Calculated properties

1. Al2Cu3Ni3 (space group P3m1, no. 156), Sn(Al) (next to 6 Al and 6 Cu), dopant: Sn, 25%: PBEsol+DMFT maximum PM-phase persistent d-shell moment 0.397 μ_B, largest instantaneous d-shell moment m_inst 1.037 μ_B
2. CrZrHf2N4 (space group Pmmm, no. 47): PBEsol+DMFT maximum PM-phase persistent d-shell moment 2.751 μ_B, largest instantaneous d-shell moment m_inst 3.048 μ_B